| Crystal | Space group | Case | Functional | Resistivity ρ at 300 K [μΩ-cm] | experiment |
|---|---|---|---|---|---|
| TiN | - | +1% equibiaxial strain in (001) | r²SCAN | 18.4 | unstrained TiN (face-centred cubic, Fm-3m): resistivity = 21.7 μΩ cm |
| Ni2InSb | P-6m2 | - | r²SCAN | 7.5 | - |
| Nb2VMo | Fm-3m | - | GGA-PBEsol | 11.1 | - |
| Ti3NbC3N | Amm2 | - | GGA-PBEsol | 16.3 | - |